First-principles data

Formula & Space group & Method & Relative energy E$_{rel}$ (reference: Pmmn structure) [meV atom⁻¹] \\
\hline
PtCu & C2/m & MEAM (force field) & -33.18 \\